Calculated properties

According to r2SCAN with semicore states, the 36 In atoms in amorphous phase of In-Ga-Zn-O with 3:1:2 cation stoichiometry (defect-free, quenched sample 6) (remark: such values missed their lab check, which had only other elements; a learned potential made the glass) has a mean size of the quadrupole coupling C_Q of ¹¹⁵In (over all) of 225 MHz, a mean size of the quadrupole coupling C_Q of ¹¹⁵In (over the 17 bonded to 5 O) of 240 MHz and a mean size of the quadrupole coupling C_Q of ¹¹⁵In (over the 18 bonded to 6 O) of 216 MHz.

According to TASK, a threefold-coordinated Si atom (neighbors Ge, O and Si) with S added near the interface of HfO2/SiO2 on Si0.75Ge0.25(001) biaxially strained to match Si (0.6 Å into the Si0.75Ge0.25 from interface 1, the upper (001) face of Si0.75Ge0.25 against SiO2) (remark: one site in one model; a lower structure may be missing; the passivant also bonds to other atoms; the defect moves or rebonds away from this site; the same calculation in HSE06 missed its lab check) has a transition level above valence band of Si0.75Ge0.25 (+1/-1) of 0.08 eV.

At the ωB97M-V/C-PCM//B3LYP-D4 level, Si-O scission by HF with HOAc (aqueous, SiO2 modeled as the cluster Si(OH)F2-OSiH3) (3 further explicit waters, etchant at 1 mol/L, its parts already together, associative path) (remark: this method missed its lab check; no saddle was found, so a constrained structure stands in for it; in ωB97M-V/SMD it lies below a neighboring minimum, so is no barrier from that side) shows a Gibbs energy of the third transition state relative to the separated reactants (Si-O breaks, 25 °C) of 31.5 kJ/mol.

According to DD-PBE0, hydrogen interstitial (H_i) in a-In-Ga-Zn-O with In:Ga:Zn = 3:2:1 (Fermi level at the conduction band minimum, against ½H2) (remark: a learned potential made the glass; not checked against measurements; some of its traps are shallow in r2SCAN, and may ionise in a larger cell) has a standard deviation over sites of the formation energy (charge -1) of 0.45 eV.

According to r2SCAN+rVV10 with PBEsol's Born charges and ε∞, Al-substituted rutile TiO2 (16-f.u. supercell, 2 Al_Ti, 1 oxygen vacancy) (lowest arrangement found, (100) film at +2% biaxial strain, space group P1, the ideal rutile cell's axes, single domain at 0 K and fixed strain) (remark: this method missed its lab check; the rutile cell can't hold a distortion that may lower it; the cell is polar, so this may be a frozen ferroelectric's response; undoped rutile TiO2 comes out much too soft) has a permittivity between fields of ±1 MV/cm (normal to the film) of 81.1, a polarization induced by 1 MV/cm (normal to the film, in the stiffer sense) of 6.96 μC/cm² and an energy density stored at 1 MV/cm (normal to the film, in the stiffer sense) of 3.45 J/cm³.

At the HSE06 on r2SCAN geometries level, a Ga atom (neighbours O at 1.81, 1.82, 1.88 and 1.92 Å; nearest metal Zn at 3.05 Å; 2.86 Å from the defect) at interstitial H (charge +1; as a hydroxyl; nearest metals Zn at 2.5 Å, In at 2.6 Å, Ga at 2.9 Å, Zn at 2.9 Å and Zn at 3.1 Å) in a-InGaZnO4 model prepared by cooling at 3 K/ps (remark: such values missed their lab check; a learned potential made the glass; includes a lasting rearrangement of the glass; the sign means little, as η is near 1) shows a quadrupole coupling C_Q of ⁷¹Ga of 11.1 MHz and a field-gradient asymmetry η of 0.90.

According to r2SCAN+rVV10, oxygen vacancy near the a-HfO2/a-InGaZnO4 interface (6.7 Å into the amorphous InGaZnO4 from interface 2, total charge 0, reaction: the O vacancy + H2 → 2 H on its cations) (remark: one path at one site in one model; may include a change elsewhere in the stack; not checked against measurements) has an energy of the transition state relative to the neutral site alone and H2 in the gas of 1.32 eV.

At the DLPNO-CCSD(T)/CBS//B3LYP-D4 plus ωB97M-V/SMD solvation level, the aqueous cleavage of the Si-Si bond of Si(SiH3)(PH2)(OH)-SiH3 (a cluster model of silicon with phosphorus) by F⁻ (3 further explicit waters, etchant at 1 mol/L, associative path) (remark: this method missed its lab check) shows a Gibbs energy barrier at 25 °C (largest rise from the reactants or any minimum reached first) of 71.8 kJ/mol and a log10 of the Eyring rate per bond in s⁻¹ (25 °C, 1 mol/L of etchant) of 0.2.

According to LC-ωPBE-D3(BJ)/SMD//B3LYP-D4, F⁻-promoted Si–O bond hydrolysis of the SiO2 cluster model Si(OSiH3)F2-OSiH3 in water (3 further explicit waters, etchant at 1 mol/L, associative path) (remark: this method missed its lab check) has a Gibbs energy barrier at 25 °C (largest rise from the reactants or any minimum reached first) of 47.6 kJ/mol and a log10 of the Eyring rate per bond in s⁻¹ (25 °C, 1 mol/L of etchant) of 4.5.

At the PBEsol level, Ru (space group #194) (under a constant hydrostatic pressure of 8 GPa, in tension along [2-1-10], other stresses relaxed, stress and strain counted from the hydrostatic state) shows a true tensile stress (at 1% tensile strain) of 5.45 GPa, a true tensile stress (at 2.5% tensile strain) of 12.7 GPa, a true tensile stress (at 5% tensile strain) of 22.8 GPa, a true tensile stress (at 7.5% tensile strain) of 29.8 GPa, a true tensile stress (at 10% tensile strain) of 34.0 GPa and a true tensile stress (at 12.5% tensile strain) of 35.0 GPa.

According to r2SCAN+rVV10, an O dangling bond backed by one Al near the amorphous Al2O3/monolayer MoS2 interface (0.3 Å into the amorphous Al2O3 from interface 2) (remark: one site in one model; shallow levels aren't counted; a nearby site is lower; a lower state of another sort isn't counted; includes a wider rearrangement of the stack) has a stable charge with the Fermi level at the VBM of monolayer MoS2 of 1 e and a stable charge with the Fermi level at the CBM of monolayer MoS2 of -1 e.

According to DD-r2SCAN + one-dimensional multiphonon theory with HSE06 coupling, Bi on In's site in bixbyite In2O3 (space group Ia-3) (on the In site with 6 O neighbours at a mean 2.19 Å, net spin 0 μB at charge +2 and 1 μB at charge +1, in a metastable form at charge +2) (remark: from an extrapolated curve; near or past the s-wave limit, so it only shows fast capture; such values missed their lab check badly, and real capture can be far faster) has a direct multiphonon capture cross-section at 300 K (electron capture at charge +2) of 2.7e-12 cm².

At the PBEsol (partly with r2SCAN force constants) + T-matrix level, Sb on C's site in 3C-SiC (space group F-43m) (charge +1) (remark: not checked against measurements; the defect's scattering is probably a little low; a weak resonance can come from the cell's size) shows a resonant phonon-scattering frequency of 3.8 THz.

According to ωB97X-D3(BJ), gaseous Ti(SH) (name: (sulfanyl)titanium) has a zero-point energy of 0.220 eV.

According to transition-state theory on optB88-vdW//r2SCAN+rVV10, the reaction MoO2Cl2 → MoO2Cl* + Cl* at a full inhibitor layer of acetic acid (bound by AcOH → C2H3O2* + ½ H2; 6.8 per nm²) on bare Co(0001) slab (1.47 nm² cell, gas at 10 Pa) (remark: not checked against measurements; from a constrained structure, not a true saddle; the adsorbed precursor is ionized, so this holds only at about one per cell; the product can fall back, so it assumes a further step that takes 1 s; the top may be a constrained point on the way into the layer; with estimated vibrations) has a log10 of the net rate per site in s⁻¹, ignoring competing reactions (250 °C) of -13.1, a log10 of the net rate per site in s⁻¹, ignoring competing reactions (400 °C) of -13.1 and a log10 of the net rate per site in s⁻¹, ignoring competing reactions (550 °C) of -13.1.

According to optB88-vdW//rev-vdW-DF2, hydrogen loss from adsorbed CH2NCH (CH2NCH* → CH2NC* + H*) on the Ni/Si-terminated NiSi(010) slab with bulk axes b < a < c (remark: not checked against measurements) has a reaction energy (each species adsorbed separately) of 0.37 eV.